Simulation summary

amorphous HfO2 with 6.7 OH per nm², reaction MoO2Cl2 → MoO2Cl* + Cl* at a full inhibitor layer of bis(dimethylamino)dimethylsilane (bound by SiMe2(NMe2)2 + H* → SiC4H12N* + C2H7N; 1.7 per nm²), 1.19 nm² cell, gas at 10 Pa; transition-state theory on rev-vdW-DF2//r2SCAN+rVV10 (remark: not checked against measurements; from a constrained structure, not a true saddle; in the adsorbed product the ligand only bridges to the surface; no saddle was found; one patch of a glass that a learned potential made; the product can fall back, so it assumes a further step that takes 1 s; with estimated vibrations); log10 of the net rate per site in s⁻¹ at 250 °C, ignoring competing reactions -2.7; log10 of the net rate per site in s⁻¹ at 400 °C, ignoring competing reactions -5.2; log10 of the net rate per site in s⁻¹ at 550 °C, ignoring competing reactions -6.7
TiN (100), bare, reaction C2F3O2* → C2F3O* + O* at a full inhibitor layer of CF3COOH (bound by CF3COOH → C2O2F3* + ½ H2; 5.6 per nm²), slab cell with a surface area of 1.78 nm²; transition-state theory on rev-vdW-DF2//r2SCAN+rVV10 (remark: r2SCAN+rVV10 missed its lab check on layers' densities and losses; faster ways of decomposing weren't searched; the loss may only thin the layer; the product can fall back, so it assumes a further step that takes 1 s; the products may lie far above their lowest places; with estimated vibrations); log10 of the net rate per site in s⁻¹ at 150 °C, ignoring competing reactions -29.0; log10 of the net rate per site in s⁻¹ at 250 °C, ignoring competing reactions -23.5; log10 of the net rate per site in s⁻¹ at 350 °C, ignoring competing reactions -19.8; log10 of the net rate per site in s⁻¹ at 450 °C, ignoring competing reactions -17.1
amorphous SiO2 with 4.1 OH per nm², reaction O-H* + HfCp(NMe2)3 → O-Hf(C5H5)(NMe2)2* + HNMe2 (HfCp(NMe2)3 = (cyclopentadienyl)tris(dimethylamido)hafnium) at a full inhibitor layer of CF3COOH (bound by CF3COOH + OH* → C2O2F3* + H2O; 3.4 per nm²), less one molecule per cell,, 1.45 nm² cell, gas at 10 Pa; transition-state theory on optB88-vdW//r2SCAN+rVV10 (remark: not checked against measurements; one patch of a glass that a learned potential made; the slab has a lower form; with estimated vibrations); log10 of the net rate per site in s⁻¹ at 150 °C, ignoring competing reactions 4.1; log10 of the net rate per site in s⁻¹ at 250 °C, ignoring competing reactions 4.1; log10 of the net rate per site in s⁻¹ at 350 °C, ignoring competing reactions 4.0
clean Ru(0001), reaction Ru(tmm)(CO)3 → C7H5O3Ru* + H* (by C-H scission; Ru(tmm)(CO)3 = tricarbonyl(trimethylenemethane)ruthenium) at a full inhibitor layer of butanoic acid (bound by nPrCOOH → C4H7O2* + ½ H2; 6.3 per nm²), cell footprint 1.57 nm², gas pressure set to 10 Pa; transition-state theory on optB88-vdW//r2SCAN+rVV10 (remark: not checked against measurements; from a constrained structure, not a true saddle; the final products' energy is unknown; the inhibitors move aside, over an unknown barrier; with estimated vibrations); log10 of the net rate per site in s⁻¹ at 150 °C, ignoring competing reactions -84.4; log10 of the net rate per site in s⁻¹ at 250 °C, ignoring competing reactions -68.5; log10 of the net rate per site in s⁻¹ at 350 °C, ignoring competing reactions -57.7
clean W(110), reaction WF6 → WF5* + F* at a full inhibitor layer of butanethiol (bound by BuSH → C4H9S* + ½ H2; 6.1 per nm²), cell footprint 1.48 nm², gas pressure set to 10 Pa; transition-state theory on optB88-vdW//r2SCAN+rVV10 (remark: not checked against measurements; from a constrained structure, not a true saddle; its electronic state is in doubt; the adsorbed precursor is ionized, so this holds only at about one per cell; the final products' energy is unknown; the inhibitors move aside, over an unknown barrier; the top may be a constrained point on the way into the layer; with estimated vibrations); log10 of the net rate per site in s⁻¹ at 250 °C, ignoring competing reactions -22.7; log10 of the net rate per site in s⁻¹ at 400 °C, ignoring competing reactions -17.6; log10 of the net rate per site in s⁻¹ at 550 °C, ignoring competing reactions -14.3
clean Cu(111), reaction Ru(tmm)(CO)3 → Ru(tmm)(CO)2* + CO* (Ru(tmm)(CO)3 = tricarbonyl(trimethylenemethane)ruthenium) at a full inhibitor layer of 1,3-diisopropylimidazol-2-ylidene (bound by IiPr → IiPr*; 1.3 per nm²), cell footprint 1.48 nm², gas pressure set to 10 Pa; transition-state theory on optB88-vdW//r2SCAN+rVV10 (remark: not checked against measurements; from a constrained structure, not a true saddle; the inhibitors move aside, over an unknown barrier; the product can fall back, so it assumes a further step that takes 1 s; the top may be a constrained point on the way into the layer; with estimated vibrations); log10 of the net rate per site in s⁻¹ at 150 °C, ignoring competing reactions -10.3; log10 of the net rate per site in s⁻¹ at 250 °C, ignoring competing reactions -10.9; log10 of the net rate per site in s⁻¹ at 350 °C, ignoring competing reactions -11.2